## Sn3CdS4 in R-3m, uniaxial strain ε = +3% along [0001]
PET-MAD-S 1.6 (machine-learned potential) results
elastic strain energy: 3.727 meV atom⁻¹
uniaxial stress σ (positive in tension): 1.737 GPa

## FeMn in P4/mmm, uniaxial strain ε = +2.4% along [001]
MACE-MPA-0 (machine-learned potential) results
elastic strain energy: 4.105 meV atom⁻¹
uniaxial stress σ (positive in tension): 5.362 GPa

## In2AlN3 in Cmc21, +0.75% biaxial strain in the (100) plane
SevenNet-0 (machine-learned potential) results
elastic strain energy: 1.416 meV atom⁻¹
direction-averaged in-plane stress σip (positive for tension): 2.115 GPa

## InF3 in Pm-3m, biaxial ε∥ = -1.2%, (001) plane
MACE-MPA-0 (machine-learned potential) results
elastic strain energy: 3.630 meV atom⁻¹
direction-averaged in-plane stress σip (positive for tension): -2.677 GPa

## Al3YLa2O9 in P-3m1, uniaxial strain ε = -0.8% along [11-20]
r2SCAN results
elastic strain energy: 0.795 meV atom⁻¹
uniaxial stress σ (positive in tension): -3.029 GPa

## SnGe in Pmma, uniaxial strain ε = +0.8% along [100]
PBEsol results
elastic strain energy: 0.321 meV atom⁻¹
uniaxial stress σ (positive in tension): 0.556 GPa

## Sn in Imma, biaxial ε∥ = -1.5%, (001) plane
PBEsol results
remark: doubtful
elastic strain energy: 6.167 meV atom⁻¹

## layered CoLiO2 in R-3m, biaxial ε∥ = +2%, (0001) plane
PBE results
elastic strain energy: 7.653 meV atom⁻¹
direction-averaged in-plane stress σip (positive for tension): 7.656 GPa

## NbFeSb in F-43m, +2.25% shear strain between [001] and [110]
r2SCAN results
elastic strain energy: 1.962 meV atom⁻¹
σ_shear: 1.617 GPa

## Nb2AgLiO6 in R3, biaxial ε∥ = +2.4%, (0001) plane
PET-OMAD-S (machine-learned potential) results
elastic strain energy: 12.46 meV atom⁻¹
direction-averaged in-plane stress σip (positive for tension): 6.567 GPa

## Si3Ge2Sn in Imm2, biaxial ε∥ = +1.2%, (001) plane
PBEsol results
elastic strain energy: 2.543 meV atom⁻¹
direction-averaged in-plane stress σip (positive for tension): 1.499 GPa

## ZrHfSi2O8 in I-4m2, biaxial ε∥ = -3%, (110) plane
PET-OMat-S (machine-learned potential) results
elastic strain energy: 20.78 meV atom⁻¹
direction-averaged in-plane stress σip (positive for tension): -10.18 GPa